Simulation summary

PET-OMat-S (machine-learned potential) predicts that Ba3Sr3Mn2N6 (space group P-6) (+1.5% biaxial strain in the (0001) plane) has an energy relative to the unstrained structure of 0.840 meV atom⁻¹ and an average in-plane stress (tensile positive) of 0.376 GPa.

MACE-MPA-0+D3(BJ) (machine-learned potential) predicts that ZnSiO3 (space group C2/m) has a lowest zone-center optical phonon frequency (negative if imaginary) of 41.37 cm-1.

PET-OMat-S (machine-learned potential) predicts that cubic Rb2AgMnF6 (space group Fm-3m, no. 225) (+0.8% uniaxial deformation along [111]) has a volume per atom of 16.8 Å^3/atom.

rigid-ion Morse (force field) gives cubic BaCaTi2O6 (space group Fm-3m, no. 225) a lowest zone-center optical phonon frequency (negative if imaginary) of 45.29 cm-1.